DFT results

Compound	Space group	System	observed	Functional	Remark	Result
monoclinic Ga2O3	-	-	band gap = 4.8 eV	PBEsol	-	computed bandgap energy 2.21 eV
ordered Hf0.5Zr0.25Ti0.25N	No. 10	-	-	SCAN	-	DOS within ~0.4 eV of E_F 0.364 states/eV per atom
ordered BeHf0.25Ti0.75Si	No. 10	tantalum replacing titanium (Ta(Ti)) (site 3 of 3), 1 out of 6	-	PET-OMAD-S (machine-learned potential)	-	substitution energy E_sub 0.53 eV
TiVCN	P4/mmm	-	-	PBEsol	-	average volume per atom 9.0 Å³/atom
AlAs	-	(110)-oriented surface, d_slab = 10.1 Å	AlAs (F-43m): electron affinity = 3.5 eV (300 K)	PW91	-	electron affinity χ 4.54 eV
BeCl2	P-3m1	-	-	optB88-vdW	-	computed bandgap energy 5.86 eV
Pd3Sb4	No. 12	-	-	PBE	-	computed bandgap energy 0.00 eV
PtGe2	No. 58	neutral interstitial platinum (Pt(i)), platinum-rich, 24 atoms/cell	-	r2SCAN	-	formation enthalpy 1.03 eV
In2ScGaAl4O12	P1	-	-	PBEsol	-	mean bond length at the Sc site for 6-fold coordination 2.121 Å
Sn2PbBaO6	No. 225	-	-	MACE-MPA-0 (machine-learned potential)	-	modulus of rigidity (Hill average) 79.34 GPa; polycrystalline Young's modulus (Hill) 197.0 GPa; highest Γ-point phonon frequency of the simulation cell 690.5 cm^-1
Fe	No. 225	-	-	revPBE	doubtful	DOS within ~0.2 eV of E_F 1.604 states/eV per atom; average v_F 3.761 10⁵ m/s
VZrSe4	No. 7	-	-	PBEsol	-	net spin moment 0.17 μB per atom